Simulation summary

| crystal | symmetry | method | result |
|---|---|---|---|
| TiZnCu2S4 | Pma2, no. 28 | HSE06 | theoretical electronic band gap 2.85 eV |
| Ti5Nb4P | Cmcm | r2SCAN | crystallographic density D_x 6.31 g/cm^3; energy relative to competing phases 50 meV atom⁻¹; atomization energy per atom 5.57 eV per atom; DOS at the Fermi level 1.16 per eV per atom |